Task: estimate the GGA-PBE result for GeZnTe2 (I4/mcm, #140).
Answer: DOS near E_F (about ±0.2 eV) 0.402 states/eV per atom

Q: What does GGA-PBEsol give for Al4Ni3Pt (Pm, #6)?
A: The DOS near E_F (about ±0.2 eV) is 0.353 states/eV per atom.

Task: estimate the PBE+SOC result for TiHfCSi (R3m, #160) (under biaxial strain of +4.5% in the (0001) plane).
Answer: DOS near E_F (about ±0.2 eV) 0.467 states/eV per atom and Fermi velocity averaged over the Fermi surface 4.156 10⁵ m/s

Task: estimate the LDA result for Ag4AsH (R-3m) (on the lattice of Ag4AsF).
Answer: DOS near E_F (about ±0.2 eV) 0.382 states/eV per atom

Q: What does BLYP give for YCo2Si2 (I4/mmm)?
A: The DOS near E_F (about ±0.2 eV) is 0.566 states/eV per atom.

Task: estimate the PW91 result for PdPt2 (P-3m1) (on the lattice of PdNi2).
Answer: DOS near E_F (about ±0.2 eV) 1.225 states/eV per atom and Fermi velocity averaged over the Fermi surface 4.796 10⁵ m/s

Task: estimate the RPBE result for Pd2CaAs2 (I4/mmm, #139) (at the lattice parameters of BaPd2As2).
Answer: DOS near E_F (about ±0.2 eV) 0.474 states/eV per atom

Task: estimate the rSCAN result for ordered W0.25Mo0.75N (C2/m, #12).
Answer: DOS near E_F (about ±0.2 eV) 0.416 states/eV per atom

Task: estimate the PW91 result for ordered Hf0.5Ti0.5C (P4/mmm, #123).
Answer: DOS near E_F (about ±0.2 eV) 0.146 states/eV per atom

Task: estimate the LDA result for CrHfN2 (P-6m2, #187) (at the lattice parameters of HfWN2) (remark: doubtful).
Answer: DOS near E_F (about ±0.2 eV) 0.408 states/eV per atom and Fermi velocity averaged over the Fermi surface 1.539 10⁵ m/s

Task: estimate the r²SCAN result for Zr3C2 (P63/mmc) (on the lattice of Ti3C2).
Answer: DOS near E_F (about ±0.2 eV) 0.152 states/eV per atom

Task: estimate the PBE+D3(BJ) result for CuMgPI (R3m, #160).
Answer: DOS near E_F (about ±0.2 eV) 0.656 states/eV per atom, Fermi velocity averaged over the Fermi surface 3.183 10⁵ m/s, spin polarization near the Fermi level -25.30 % and largest atomic spin magnetic moment 0.067 μB

Task: estimate the r²SCAN+rVV10 result for Ba2HfTiSe6 (P-3m1) (+3% uniaxial strain along [0001]).
Answer: DOS near E_F (about ±0.2 eV) 0.164 states/eV per atom

Q: What does LDA give for zirconium(III) nitride (P6_3/mmc, #194) (shear strain of +2.25% between the [11-20] and [0001] directions)?
A: The DOS near E_F (about ±0.2 eV) is 0.272 states/eV per atom, the strain energy per atom is 2.393 meV/atom and the stress in shear is 3.010 GPa.

Q: What does rev-vdW-DF2 give for ordered GeS0.5Se1.5 (P3m1, #156)?
A: The DOS near E_F (about ±0.2 eV) is 0.253 states/eV per atom.

Q: What does GGA-PBE give for CuNiMn2Sb2 (R3m, #160) (uniaxial [0001] strain of -1.6%)?
A: The DOS near E_F (about ±0.2 eV) is 0.350 states/eV per atom, the spin polarization near the Fermi level is 2.70 % and the largest atomic spin magnetic moment is 3.964 μB.

Task: estimate the r²SCAN result for LaIr3Si2 (P6/mmm) (-1% biaxial strain in the (0001) plane) (remark: doubtful).
Answer: DOS near E_F (about ±0.2 eV) 0.308 states/eV per atom

Q: What does MS2 give for 1T-vanadium(IV) telluride?
A: The DOS near E_F (about ±0.2 eV) is 0.539 states/eV per atom, the Fermi velocity averaged over the Fermi surface is 3.202 10⁵ m/s, the spin polarization near the Fermi level is 57.16 % and the largest atomic spin magnetic moment is 1.327 μB.

Q: What does LDA give for Sn3CuO4 (P4mm)?
A: The DOS near E_F (about ±0.2 eV) is 0.224 states/eV per atom.

Task: estimate the GGA-PBEsol result for CoNi2Si6 (I4/mmm) (+2% uniaxial strain along [100], other dimensions held).
Answer: DOS near E_F (about ±0.2 eV) 0.176 states/eV per atom

Task: estimate the GGA-PBEsol result for YCd (Pm-3m) (remark: doubtful: the average over energy may be far from the value at the Fermi level itself, and can even change the other way).
Answer: DOS near E_F (about ±0.2 eV) 1.140 states/eV per atom

Q: What does TPSS give for Cu4Zr3Ge2 (P-62m, #189)?
A: The DOS near E_F (about ±0.2 eV) is 0.363 states/eV per atom.

Q: What does WC give for PbSnGe2 (R3m, #160)?
A: The DOS near E_F (about ±0.2 eV) is 0.138 states/eV per atom.

Task: estimate the r²SCAN result for Al4NPSb2 (R3m, #160) (at 1 GPa).
Answer: DOS near E_F (about ±0.2 eV) 0.095 states/eV per atom

Task: estimate the GGA-PBEsol result for GaIn2Sb3 (P3m1, #156).
Answer: DOS near E_F (about ±0.2 eV) 0.042 states/eV per atom, Voigt–Reuss–Hill shear modulus 22.74 GPa, Young's modulus (Voigt–Reuss–Hill average) 58.37 GPa, elastic stiffness coefficient c11 78.22 GPa, elastic stiffness coefficient c12 29.46 GPa and elastic stiffness coefficient c13 25.73 GPa

Task: estimate the r²SCAN result for bct elemental tin (I4/mmm, #139).
Answer: DOS near E_F (about ±0.2 eV) 0.495 states/eV per atom and Fermi velocity averaged over the Fermi surface 16.18 10⁵ m/s

Q: What does PBE+D3(BJ) give for MoWC2O2 (Cm, #8)?
A: The DOS near E_F (about ±0.2 eV) is 0.295 states/eV per atom.

Task: estimate the GGA-PBEsol result for NiPdCoSi6 (Imm2, #44) (uniaxial [010] strain of +1.6%).
Answer: DOS near E_F (about ±0.2 eV) 0.183 states/eV per atom, strain energy per atom 1.027 meV/atom and σ_uniaxial (tensile > 0) 1.539 GPa

Q: What does r²SCAN give for a nanosheet of SnZrSe4 (strained -0.8% along both in-plane axes)?
A: The DOS near E_F (about ±0.2 eV) is 0.153 states/eV per atom.

Task: estimate the GGA-PBEsol result for TiZrGe2Si2 (F222, #22) (under biaxial strain of -0.75% in the (001) plane).
Answer: DOS near E_F (about ±0.2 eV) 0.362 states/eV per atom, strain energy per atom 1.721 meV/atom and mean in-plane stress (negative in compression) -2.303 GPa

Task: estimate the GGA-PBE result for Al6NiCoRu (P3m1, #156).
Answer: DOS near E_F (about ±0.2 eV) 0.542 states/eV per atom

Q: What does MS2 give for lanthanum iron oxide (R-3c, #167) (non-spin-polarized)?
A: The DOS near E_F (about ±0.2 eV) is 1.116 states/eV per atom.